{"formula": "NiRb₃H₆", "sg": "No. 225", "xc": "PBEsol", "remark": "without LO-TO splitting", "highest zone-center phonon frequency [cm⁻¹]": 1640}